DFT results

Within MACE-MPA-0 (machine-learned potential), InPt5Ge (#123) (-0.75% biaxial strain parallel to (001)) is found to have a total energy per atom referenced to zero strain of 1.331 meV/atom and an average of the two in-plane principal stresses (tension taken as positive) of -1.725 GPa.
Within PBEsol, AlCu2Ag (#6) (uniaxial [010] strain of +2.4%, laterally clamped) (remark: doubtful) is found to have a total energy per atom referenced to zero strain of 4.177 meV/atom.
Within SevenNet-l3i5 (machine-learned potential), BiAgCuF8 (#8) (uniaxial [100] strain of -2.25%, laterally clamped) is found to have a total energy per atom referenced to zero strain of 1.672 meV/atom and a longitudinal stress in uniaxial tension (+) or compression (−) of -1.516 GPa.
CuInSn2O6 (R3) (-2% uniaxial strain along [11-20]) was studied in vdW-DF-cx, where its total energy per atom referenced to zero strain equals 2.618 meV/atom and its longitudinal stress in uniaxial tension (+) or compression (−) equals -3.318 GPa.
MgPd4Ag4 (I4/mmm) (-3% biaxial strain in the (110) plane) was studied in EAM (force field), where its total energy per atom referenced to zero strain equals 10.96 meV/atom and its average of the two in-plane principal stresses (tension taken as positive) equals -3.940 GPa.
Within r2SCAN, GaBPAs (#160) (biaxially strained by +2.4% in the (0001) plane, cell otherwise fixed) is found to have a total energy per atom referenced to zero strain of 14.65 meV/atom and an average of the two in-plane principal stresses (tension taken as positive) of 5.525 GPa.
Al8C2S7O (#8) (+1.5% biaxial strain parallel to (010)) was studied in r2SCAN, where its total energy per atom referenced to zero strain equals 2.940 meV/atom and its average of the two in-plane principal stresses (tension taken as positive) equals 1.727 GPa.
Within rVV10, Al4Ga4Se7S (#156) (+3% biaxial strain parallel to (0001)) is found to have a total energy per atom referenced to zero strain of 14.04 meV/atom and an average of the two in-plane principal stresses (tension taken as positive) of 2.818 GPa.
Within PET-OMat-S (machine-learned potential), Ni2Co3Mn3 (#71) (+3% biaxial strain parallel to (100)) is found to have a total energy per atom referenced to zero strain of 9.385 meV/atom and an average of the two in-plane principal stresses (tension taken as positive) of 4.548 GPa.
Within r2SCAN, corundum-type In2O3 (applied [1-100]–[11-20] shear of +4.5%) is found to have a total energy per atom referenced to zero strain of 5.756 meV/atom and a shearing stress of 3.164 GPa.
Within PET-OMat-S (machine-learned potential), NiMo2W2 (#1) (-0.75% biaxial strain parallel to (001)) is found to have a total energy per atom referenced to zero strain of 1.122 meV/atom and an average of the two in-plane principal stresses (tension taken as positive) of -1.624 GPa.
Within PBEsol, ZrAu3NaTe4 (#111) (-1.2% biaxial strain parallel to (100)) is found to have a total energy per atom referenced to zero strain of 1.796 meV/atom and an average of the two in-plane principal stresses (tension taken as positive) of -0.807 GPa.
Within MACE-MPA-0 (machine-learned potential), RhSbS (#31) (ε_[100] = +0.75%, uniaxial) is found to have a total energy per atom referenced to zero strain of 0.394 meV/atom and a longitudinal stress in uniaxial tension (+) or compression (−) of 0.873 GPa.
Sn4CGe3 (P3m1) (+1.8% shear strain between [0001] and [1-100]) was studied in HSE06, where its total energy per atom referenced to zero strain equals 0.821 meV/atom and its shearing stress equals 0.576 GPa.
Within PET-OMat-S (machine-learned potential), AlB2-type VB2 (#191) (-0.8% biaxial strain parallel to (0001)) is found to have a total energy per atom referenced to zero strain of 2.267 meV/atom and an average of the two in-plane principal stresses (tension taken as positive) of -5.831 GPa.
Within PBEsol, In3Pt2 (#164) (ε_[11-20] = -2%, uniaxial) (remark: doubtful) is found to have a total energy per atom referenced to zero strain of 2.391 meV/atom.
L10 RhV (applied [110]–[001] shear of +1.12%) was studied in CHGNet 0.3.0 (machine-learned potential) (remark: doubtful: it relaxed to a cell whose proportions differ from the given one's by over 8%), where its total energy per atom referenced to zero strain equals 0.249 meV/atom and its shearing stress equals 0.506 GPa.
Within PBEsol, T′-type Ni2La3O6 (+2.4% biaxial strain parallel to (001)) is found to have a total energy per atom referenced to zero strain of 15.54 meV/atom and an average of the two in-plane principal stresses (tension taken as positive) of 7.509 GPa.
Within PBEsol, Hg2Cs2Te3 (#12) (applied [100]–[010] shear of +4.5%) is found to have a total energy per atom referenced to zero strain of 2.598 meV/atom and a shearing stress of 0.438 GPa.
Within r2SCAN, Ga2Co2Yb (#139) (-2% biaxial strain parallel to (001)) is found to have a total energy per atom referenced to zero strain of 4.641 meV/atom.
Within LAK, SrGa2 (P6/mmm) (+4.5% uniaxial strain along [1-100], other dimensions held) (remark: doubtful) is found to have a total energy per atom referenced to zero strain of 18.30 meV/atom.
BaCu2O3 (Cmmm) (-0.5% biaxial strain in the (001) plane) was studied in SevenNet-0 (machine-learned potential), where its total energy per atom referenced to zero strain equals 0.747 meV/atom and its average of the two in-plane principal stresses (tension taken as positive) equals -1.562 GPa.
Within LDA, ZnMgSe2 (#187) (ε_[0001] = +3%, uniaxial) is found to have a total energy per atom referenced to zero strain of 4.837 meV/atom and a longitudinal stress in uniaxial tension (+) or compression (−) of 2.179 GPa.
GeS2 (#122) (ε_[001] = +3%, uniaxial) was studied in r2SCAN, where its total energy per atom referenced to zero strain equals 1.170 meV/atom and its longitudinal stress in uniaxial tension (+) or compression (−) equals 0.530 GPa.
purple plague (AuAl2) (Fm-3m) (+3% shear strain between [001] and [110]) was studied in EAM (force field), where its total energy per atom referenced to zero strain equals -2.003 meV/atom and its shearing stress equals -1.071 GPa.
Within PBEsol, cubic double perovskite NbAlSr2O6 (biaxially strained by +2.25% in the (111) plane, cell otherwise fixed) is found to have a total energy per atom referenced to zero strain of 15.37 meV/atom and an average of the two in-plane principal stresses (tension taken as positive) of 8.889 GPa.
Within PET-OMat-S (machine-learned potential), Al3Co4Ti (#123) (-1.2% biaxial strain parallel to (110)) is found to have a total energy per atom referenced to zero strain of 3.487 meV/atom and an average of the two in-plane principal stresses (tension taken as positive) of -3.991 GPa.
Within PET-OMat-S (machine-learned potential), InCoMn2N (#123) (-2% biaxial strain parallel to (001)) is found to have a total energy per atom referenced to zero strain of 8.405 meV/atom and an average of the two in-plane principal stresses (tension taken as positive) of -6.842 GPa.
Within r2SCAN, Cu4P3S4 (P-1) (-2.4% biaxial strain in the (001) plane) is found to have a total energy per atom referenced to zero strain of 6.727 meV/atom and an average of the two in-plane principal stresses (tension taken as positive) of -2.451 GPa.
Within MACE-MPA-0+D3(BJ) (machine-learned potential), IrSbTe (#198) (biaxially strained by +2% in the (111) plane, cell otherwise fixed) is found to have a total energy per atom referenced to zero strain of 17.17 meV/atom and an average of the two in-plane principal stresses (tension taken as positive) of 5.906 GPa.
TlBa2PCl2 (#187) (+3% biaxial strain parallel to (0001)) was studied in MS2, where its total energy per atom referenced to zero strain equals 10.36 meV/atom and its average of the two in-plane principal stresses (tension taken as positive) equals 1.663 GPa.
HfBa2GeO6 (#123) (ε_[100] = +2%, uniaxial) was studied in PET-OMat-S (machine-learned potential), where its total energy per atom referenced to zero strain equals 3.745 meV/atom and its longitudinal stress in uniaxial tension (+) or compression (−) equals 4.262 GPa.